DFT results

| Formula | Space group | System | Functional | Calculated band gap [eV] |
|---|---|---|---|---|
| SrMnIn3 | Pm-3m | +2% uniaxial strain along [001], other dimensions held | LDA | 0.00 |